Q: What does r2SCAN+rVV10 give for 1T-CrSe₂?
A: The ε_2 at 3 eV excluding the intraband (Drude) term is 10 and the ε_2 at 5 eV excluding the intraband (Drude) term is 7.9.

Q: What does r²SCAN give for As1 Cu1 Ge1 Hf1 [P4/nmm, no. 129]?
A: The ε_2 at 0.5 eV excluding the intraband (Drude) term is 43, the ε_2 at 0.75 eV excluding the intraband (Drude) term is 38, the ε_2 at 1 eV excluding the intraband (Drude) term is 28, the ε_2 at 1.25 eV excluding the intraband (Drude) term is 23, the ε_2 at 1.5 eV excluding the intraband (Drude) term is 21 and the ε_2 at 2 eV excluding the intraband (Drude) term is 17.

Q: What does r²SCAN give for Ge2 Se1 Y3 [Immm, no. 71]?
A: The ε_2 at 3 eV excluding the intraband (Drude) term is 7.6 and the ε_2 at 5 eV excluding the intraband (Drude) term is 7.5.

Q: What does r²SCAN give for Al1 Sc1 Zn2 [Cmcm, no. 63]?
A: The ε_2 at 3 eV excluding the intraband (Drude) term is 12 and the ε_2 at 5 eV excluding the intraband (Drude) term is 11.

Task: estimate the r²SCAN result for Ir1 S8 Ti4 [C2/m, no. 12].
Answer: ε_2 at 0.5 eV excluding the intraband (Drude) term 37, ε_2 at 0.75 eV excluding the intraband (Drude) term 27, ε_2 at 1 eV excluding the intraband (Drude) term 11, ε_2 at 1.25 eV excluding the intraband (Drude) term 8.6, ε_2 at 1.5 eV excluding the intraband (Drude) term 13 and ε_2 at 2 eV excluding the intraband (Drude) term 9.4

Q: What does r²SCAN give for Ca2 In1 O1 Y1 [P4/mmm, no. 123]?
A: The ε_2 at 0.5 eV excluding the intraband (Drude) term is 22, the ε_2 at 0.75 eV excluding the intraband (Drude) term is 16, the ε_2 at 1 eV excluding the intraband (Drude) term is 14, the ε_2 at 1.25 eV excluding the intraband (Drude) term is 14, the ε_2 at 1.5 eV excluding the intraband (Drude) term is 14 and the ε_2 at 2 eV excluding the intraband (Drude) term is 16.

Task: estimate the r²SCAN result for FeCu2Zn [P4mm].
Answer: ε_2 at 3 eV excluding the intraband (Drude) term 13 and ε_2 at 5 eV excluding the intraband (Drude) term 7.2

Task: estimate the r2SCAN+rVV10 result for ordered LaSe₀.₅S₀.₅ [R3̄m, no. 166].
Answer: ε_2 at 0.5 eV excluding the intraband (Drude) term 68, ε_2 at 0.75 eV excluding the intraband (Drude) term 40, ε_2 at 1 eV excluding the intraband (Drude) term 13, ε_2 at 1.25 eV excluding the intraband (Drude) term 5.6, ε_2 at 1.5 eV excluding the intraband (Drude) term 3.4 and ε_2 at 2 eV excluding the intraband (Drude) term 1.9